Calculated properties

Q: What does r²SCAN give for SrIr2Sb2 (P2_1/m)?
A: The resistivity times mean free path along worst axis is 46.5 ×10⁻¹⁶ Ω m².

Task: estimate the r²SCAN result for SrMgPd2Ge2 (P-3m1).
Answer: resistivity times mean free path along worst axis 45.1 ×10⁻¹⁶ Ω m²

Task: estimate the r2SCAN+rVV10 result for CrGeOS (Imm2).
Answer: resistivity times mean free path along worst axis 107 ×10⁻¹⁶ Ω m²

Task: estimate the r2SCAN+rVV10 result for CuNiTe2 (P-4m2).
Answer: resistivity times mean free path along worst axis 14.2 ×10⁻¹⁶ Ω m²